Computed values

- Ge3 Se1 Te2 [Cmc2_1]: r2SCAN+rVV10 volume 27.9 Å³ per atom
- Pd2 S3 Zn1 [I-4m2]: r2SCAN volume 19.2 Å³ per atom
- Ba3LaTi4O12 [R32]: r2SCAN volume 12.6 Å³ per atom
- Bi8WMo2TeO24 [P21]: r2SCAN volume 13.7 Å³ per atom